Computed values

At the PBEsol ΔSCF on r2SCAN+rVV10 geometries level, a C atom (in C4H12HfN2; bonded to 3 H and N; one of 4 alike) of the adsorbed product of the step Hf(NMe2)3* → Hf(NMe2)2* + NMe2* (earlier: Hf(NMe2)4 dissociates at its bond to NMe2) on bare monoclinic ZrO2(-111) (coverage 0.75 per nm²) (remark: its lab check passed, but had no case like this; the product may have lower forms) shows a C 1s binding energy (referenced to the vacuum level of the adsorbate-free surface, calibrated to one measured line) of 290.84 eV.
At the rev-vdW-DF2 level, SiH3SiHSiH3 adsorbed on Co/Si-terminated CoSi(100) precovered with 3.4 CH2CHCH2 per nm² (1.17 nm² cell) (remark: the layer rearranges into a higher form than its reference, and a lower one may exist) shows a shortest Si–Co bond length between adsorbate and surface of 2.23 Å, a d_min(Si_ads-Si_surf) of 2.54 Å, a shortest H–Si bond length between adsorbate and surface of 1.90 Å, a shortest H–Co bond length between adsorbate and surface of 1.51 Å, a largest Si-H bond length inside the adsorbate of 1.84 Å and a longest Si-Si bond length in the adsorbate of 2.39 Å.
At the r²SCAN level, an O atom (bonded to 1 In, 1 Ga and 2 Zn; 2.67 Å from the defect) at interstitial H (charge -1; as H on metal; nearest metals In at 1.7 Å, Zn at 2.7 Å, Zn at 2.9 Å, Ga at 3.3 Å and Ga at 3.8 Å) in amorphous In-Ga-Zn oxide (In:Ga:Zn = 2:3:1) (remark: not checked against measurements; a learned potential made the glass; usually not the lowest form at this charge; includes a lasting rearrangement of the glass; without the cell's charged background, about 0.2 eV higher per unit of positive charge; with the core hole its sign may differ) shows an initial-state oxygen 1s core-electron binding energy minus its mean value in the film without defects of 0.05 eV and an initial-state chemical shift of the O 1s XPS binding energy from the same atom's defect-free value of -0.47 eV.
According to optB88-vdW//rev-vdW-DF2, the reaction Si3H8* + F* → SiH3SiH2SiH2* + HF* on Si-terminated Mo3Si(110) precovered with 14.8 F per nm² (1.35 nm² cell) (remark: the same calculation in rev-vdW-DF2 missed its lab check on clean surfaces' barriers; the surface itself rearranges; the layer rearranges into a lower form than its reference; it may split as it lands; the layer has a lower arrangement that the search missed; the barrier may be too high, as the path starts above the reactants' lowest state; the layer rearranges into a higher form than its reference, and a lower one may exist; may include a further rebuilding of the surface) has a transition-state energy relative to the separately adsorbed reactants of 2.71 eV.
According to r2SCAN+rVV10, the band of the rock of CH3 bonded to Si (the highest in wavenumber of 3 such; 3 modes per cell) at the reacting site after the step O-H* + SiMe3Cl → O-SiMe3* + HCl on hydroxylated (1̄11)-oriented monoclinic HfO₂ surface with 2.3 × 10¹⁴ terminal and 2.3 × 10¹⁴ bridging OH per cm² (simulation cell of 1.3 nm²) (remark: the product may have lower forms) has a proportion of the band due to the named motion of 80 %.
At the DD-PBE0 level, interstitial H in amorphous In-Zn oxide (In:Zn = 2:1) (168-atom sample no. 7, Fermi level at the conduction band minimum, against ½H2) (remark: a learned potential made the glass; the activation energy is too high, to judge by measurements) shows a formation plus migration energy for long-range diffusion, from the lowest-energy site, charge state +1 of 0.15 eV.
At the r²SCAN level, a N–N defect pair (NS–NS) in 2H-WS₂ (2H polytype, at the measured lattice, charge 0, Cs symmetry, atom: one of the defect's two N, with 3 W as neighbours) shows an ω_E (stiffest axis, all other atoms clamped) of 599 cm-1, a single-atom vibrational frequency along the axis of intermediate stiffness with all other atoms frozen of 587 cm-1 and a lowest principal Einstein frequency of the atom with the rest of the lattice held fixed of 564 cm-1.
According to r²SCAN, a Zn atom (bonded to 4 O; 2.72 Å from the defect) at interstitial H (charge -1; as a hydroxyl; nearest metals Zn at 2.5 Å, Zn at 2.7 Å, In at 2.8 Å, In at 2.8 Å and In at 3.0 Å) in amorphous In-Zn oxide (In:Zn = 1:1) (remark: such values missed their lab check; a learned potential made the glass; it may ionize in a larger cell; metals trap two of the electrons, and in HSE06 such forms are almost never as stable as charge +1) has a C_Q(⁶⁷Zn) of 10.6 MHz and a quadrupolar asymmetry of 0.63.
According to LAK on r2SCAN geometries, a Ga atom (bonded to 4 O; to 5 O without the defect; 2.28 Å from the defect) at an O vacancy (charge 0; the missing O was bonded to 3 Ga; nearest metals Ga at 1.4 Å, Ga at 1.5 Å, Ga at 2.3 Å, Ga at 3.3 Å and Ga at 3.3 Å) in am-Ga₂O₃ (remark: such values missed their lab check; a learned potential made the glass) has a ⁷¹Ga quadrupole coupling C_Q (eQV_zz/h) of -29.0 MHz.
According to r2SCAN with a full core hole, the mean spectrum of 8 random O atoms in a-GaZnO (Ga:Zn = 2:1) (pristine structure from quench run 8, 1 eV line broadening, absolute energy scale set by the measured peak of ZnO) (remark: not checked against measurements; a learned potential made the glass) has an O K-edge peak absorption cross section (single peak) of 1.09 Mb.
According to PBEsol, P42/nmc-phase Hf₀.₅Zr₀.₅O₂ whose cation sites are 6.25% Mg and whose O sites are 3.12% vacant, the vacancies compensating the dopant (in-plane lattice fixed to the polar phase's (111) plane at -2% biaxial strain, most stable orientation of this phase, one Hf₁₅Zr₁₅Mg₂O₆₂ special quasirandom structure) (remark: not checked against measurements; the tetragonal cell is distorted, and is tetragonal only on average) has a mean electronic dielectric constant of 5.15.
According to r2SCAN+rVV10, tetragonal (P42/nmc) ZrO2 with Ho on 18.8% of the cation sites and compensating vacancies on 4.69% of the O sites (stress-free, one quasi-random Zr26Ho6O61 cell) (remark: nearer to cubic than to tetragonal) has an average Bader charge of Ho of 2.22 e, an average Bader charge of Zr of 2.69 e and an average Bader charge of O of -1.36 e.
At the r2SCAN with HSE06 band edges level, a Pt atom occupying an Al lattice site (PtAl) in Ga₇AlAs₈ (F4̄3m, #216) (atomically ordered alloy) (remark: spin-orbit coupling matters here, and is left out; less sure for a partly filled d or f shell) shows an ε(0/-1) − E_v of 0.79 eV and an E_c − ε(0/-1) of 0.69 eV.
At the rev-vdW-DF2//r2SCAN+rVV10 level, the reaction Pd* + 2 Cl* + 2 PMe3(g) → Pd vacancy + PdCl2(PMe3)2(g) at a top Pd atom (originally bonded to 4 Cl) on (110) facet of α-PdCl₂ (cell area 1.55 nm²) (remark: not checked against measurements) shows an overall energy of reaction per atom etched of -0.20 eV.
At the RPBE//rev-vdW-DF2 level, cleavage of AlClF₂* into AlClF* + F* on a D0₂₃ ZrAl₃(110) slab terminated by Al (remark: this method puts whole depositions too far uphill) shows a Δ_rE for separately adsorbed species of 0.23 eV.
At the r2SCAN+rVV10 level, one Ar atom in amorphous As2Se3 (at one cell's bottleneck, centred 2.15 Å from the nearest atom of the undisturbed glass, closest contact Ar to Se 3.10 Å) (remark: not checked against measurements; a learned potential made the glass; one of the path's saddles is unconfirmed, so the barrier may be too low; a lower path may be missing; the top is approximate, as no saddle converged) shows a ΔZPE (permeation barrier) of 0.02 eV.
According to PBEsol on r2SCAN geometries, Ti on Ru's site in amorphous Ru50Zr50 (mean over sites) (remark: not checked against measurements; a learned potential made the glass) has a ΔE_sub, reference: bulk Ti, bulk Ru of 0.42 eV.
At the HSE06 level, a vacancy–H defect pair (V_B–Hᵢ) in c-BN (charge +1, spin 3/2, about C3v symmetry, nucleus: N with 1 H at 1.03 Å and 3 B at 1.56 Å, 2.78 Å from the atom with the most spin) (remark: a state with opposed spins is lower; not HSE06's ground state) shows a ¹⁴N isotropic hyperfine coupling constant of 1.52 MHz, a ¹⁴N dipolar HFCC A_dip (A∥ = A_iso + 2A_dip) of 1.53 MHz, a C_Q(¹⁴N) of 1.72 MHz, a η_EFG of 0.00, a net unpaired spin inside the atomic Voronoi polyhedron of 0.067 electrons and a spin-up minus spin-down s occupation in the atom's PAW sphere of 0.003 electrons.
At the r²SCAN level, Mg at the bcc Mo Σ11 (113)[11̄0] symmetric tilt boundary (solute on the Mo site 2.7 Å away from the interface plane, boundary area of 0.99 nm² per solute atom) (remark: this method missed its lab check) shows a solute binding energy relative to a substitutional site in bulk Mo, negative if bound of -0.20 eV.
At the PBEsol + Landauer transport level, Ni impurity at the fcc Rh Σ9 (221)[11̄0] symmetric tilt GB (substitutional at Rh site, 1.15 solute atoms/nm²) (remark: the same calculation in r2SCAN missed its lab check on pure metals' clean boundaries; what a magnetic solute adds depends strongly on the functional; the functionals differ on the solute's moment; may not be converged; its magnetic state is unsure) shows a spin-up areal resistance of 0.856 fΩ m² and a RA_↓ of 0.856 fΩ m².
According to PBEsol, the band of the C-C stretch of CH3 bonded to C (mixed with the O-C stretch of CH2 bonded to C and O; the higher in wavenumber of 2 such; one mode per cell) at the reacting site after the step O-H* + Si(OEt)4 → O-Si(OEt)3* + EtOH on amorphous InGaZnO₄ with 6.9 OH/nm² (simulation cell of 1.2 nm²) (remark: not checked against measurements; one small patch, and a learned potential made the glass; the product may have lower forms; rough, from few k-points) has an infrared intensity per cell, sum of the two in-plane polarizations of 310 km/mol.
According to a mean-field microkinetic model on r2SCAN+rVV10//rev-vdW-DF2 (worse than guessing on published processes), thermal atomic layer deposition of Al₃Ti on Al-terminated Al₃Ti(110) using Ti(C₆H₆)₂ followed by Al(CH₃CH(CH₂)CH₃)3 (doses: 10 Pa for 2 s then 100 Pa for 10 s, with 5 s purges) (remark: this model missed its lab check; the model has no sink for the precursor's carbon, so any that stays limits growth; the cycles deposit an excess of the co-reactant's metal, with solid C favoured; the co-reactant alone keeps depositing its own metal) has a net per-cycle Al growth at 300 °C of 23 atoms/nm².
At the HSE06 on r2SCAN+rVV10 geometries level, anatase TiO2 with 1 Sc for Ti and 1 interstitial Li in 16 formula units (lowest arrangement found, stress-free) (remark: the same calculation in r2SCAN+rVV10 missed its lab check; the rutile cell can't hold a distortion that may lower it; these methods wrongly put other TiO2 phases below rutile) shows a relative energy (rutile = 0) of -107.4 meV per formula unit.
At the r²SCAN level, S migration by the interstitial mechanism in 3C-SiC (F-43m) (path: the lowest for long-range travel, charge 0) (remark: depends on the cell's size; not checked against measurements) shows a lowest principal value of the elastic dipole difference, saddle point minus orientation-averaged ground state (positive = expansive) of -15.3 eV, an intermediate principal value of the saddle-point elastic dipole tensor relative to the orientation-averaged ground state (positive = expansive) of 8.3 eV and a highest principal value of the activation elastic dipole tensor (saddle point minus orientation-averaged ground state, positive for expansion) of 10.1 eV.
At the rev-vdW-DF2 level, the band of the bend of OH bonded to Ge (the higher in wavenumber of 2 such; one mode per cell) at the reacting site after the step Ge-O-H* + Hf(NMe2)4 → Ge-O-Hf(NMe2)3* + HNMe2 (earlier: GeCl4 binds at O-H and loses Cl as HCl, then H2O replaces the grafted group's Cl with OH, releasing HCl (three times)) on α-cristobalite SiO₂(101) surface with 4.9 single silanol groups per nm² (simulation cell of 1.6 nm²) (remark: such values missed their lab check in r2SCAN+rVV10; the product may have lower forms) shows a harmonic normal-mode frequency of 1291 cm-1.
At the harmonic transition-state theory on optB88-vdW//rev-vdW-DF2 level, the dissociation of adsorbed N₂O into adsorbed NO and N on Ir(111) at an EtCp precoverage of 1.9 nm⁻² (A = 1.61 nm²) (remark: the same calculation in rev-vdW-DF2 missed its lab check on clean surfaces' barriers; the layer rearranges into a lower form than its reference) shows a log10 of the site-normalized backward rate constant in s⁻¹ at unit coverages, 300 °C of -0.1.
According to DD-r2SCAN + one-dimensional multiphonon theory with HSE06 coupling, a Mn atom occupying a Ti lattice site (MnTi) in rutile (TiO₂) (N↑ − N↓ equivalent to 4 μB at q = +1 and 3 μB at q = 0) (remark: the same atoms are lower as another defect; depends on the cell's size; the host also self-traps holes; from an extrapolated curve; such values missed their lab check badly, and real capture can be far faster) has a σ_p (direct multiphonon, 300 K, q = 0) of 3.2e-15 cm².
At the ωB97X-D3(BJ) level, Hf(CH₃)₃Cl + Al(CH₃)₃ → Hf(CH₃)₄ + Al(CH₃)₂Cl (gas-phase ligand exchange) shows a molar reaction entropy Δ_rS at T = 298 K and p = 1 bar of -3.2 J/(mol K) and a zero-point vibrational energy contribution to the heat of reaction of -2.3 kJ/mol.
According to r2SCAN on HSE06 geometries, an interstitial Pt atom (Ptᵢ) in α-Al₂O₃ (R3̄c, #167) (charge -1, spin 1/2, about C1 symmetry, nucleus: O with 3 Al at 1.77 to 1.95 Å, 2.68 Å from the atom with the most spin) (remark: this charge is never the stable one) has a nuclear quadrupole coupling constant of ¹⁷O of 1.66 MHz and a net unpaired spin inside the atomic Voronoi polyhedron of 0.019 electrons.
At the rev-vdW-DF2 level, the reaction CuCl* → Cu* + Cl* on Al-terminated θ-CuAl2(001) precovered with 19.2 H per nm² (1.46 nm² cell) (remark: the barrier may be too high, as the path starts above the reactants' lowest state; the saddle has no imaginary mode on a rigid slab; the surface itself rearranges; the layer rearranges into a higher form than its reference, and a lower one may exist; the saddle is mainly another motion than the bond's breaking) shows a Cu-Cl bond length in the transition state (breaking bond) of 3.27 Å, a net charge on the adsorbate at the saddle point (Bader partitioning) of -1.19 e and a zero-point energy contribution to the forward activation barrier of 0.00 eV.
According to HSE06, a Si–W defect pair (SiHf–WHf) in HfZrO₄ (Pc, #7) (atomically ordered alloy, global-minimum geometry for each charge state q) (remark: the supercell may bias an open shell's anisotropy; it may have changed its form; not checked against measurements) has a change in defect formation energy at -2% biaxial strain in the (001) plane for charge state 0 of -179 meV and a change in defect formation energy at +2% biaxial strain in the (001) plane for charge state 0 of -301 meV.
According to r2SCAN with HSE06 band edges, an Au atom occupying an Al lattice site (AuAl) in Al₇BN₈ (Cm, #8) (alloy with ordered site occupancy, 4b crystallographic site with 4 adjacent nitrogen atoms, 1.90 Å away on average) (remark: spin-orbit coupling matters here, and is left out; less sure for a partly filled d or f shell; a charge may not be stable; the host's gap may be too narrow) has an ε(0/-1) − E_v of 2.41 eV, an E_c − ε(0/-1) of 2.68 eV, an ε(-1/-2) − E_v of 2.57 eV and an E_c − ε(-1/-2) of 2.51 eV.